First-principles data

crystal	space group	case	functional	remark	result
Mg₃Zn₅Hf₄O₁₆	P2, monoclinic	-	revTPSS	-	magnetic moment per atom 0.00 μB per atom
CuBe3AlO5	R-3m	(11-20) surface	r2SCAN	-	surface formation energy 1.51 J/m^2
ThTiO₄	I4₁/a, tetragonal	(110) surface plane	r2SCAN	-	surface formation energy 1.26 J/m^2
NaMg₃Pt₂Ga₂	P3m1, trigonal	-	r2SCAN	-	magnetic moment per atom 0.00 μB per atom
Ca₂Pd₃O₈	C2/m, monoclinic	-	r2SCAN	-	ρ_calc 5.29 g/cc; formation energy ΔEcp relative to the most competing phases 5 meV atom⁻¹; atomization energy per atom 4.43 eV per atom
Pt₂MoP₇F₂₄	R3m, rhombohedral	(101̄1) surface plane	r²SCAN+rVV10	-	surface formation energy 0.14 J/m^2
BaMgNi3O8	R-3m	(01-18) surface, no spin	r²SCAN+U	may be polar	surface formation energy 1.35 J/m^2
Hg₃V₂O₈	P4₃32, cubic	-	r²SCAN+U	-	ρ_calc 7.56 g/cc; formation energy ΔEcp relative to the most competing phases 54 meV atom⁻¹
Sr₃NiNb₂O₉	P3̄c1, trigonal	-	r²SCAN+U	-	theoretical Eg 3.26 eV
BaAl₂As₂	P6₃/mmc, hexagonal	-	HSE06	-	theoretical Eg 0.23 eV
CuSbF6	R-3	-	r2SCAN	-	enthalpy of formation -2.18 eV per atom
SiSe	Cmcm, orthorhombic	-	vdW-DF-cx	-	enthalpy of formation -0.25 eV per atom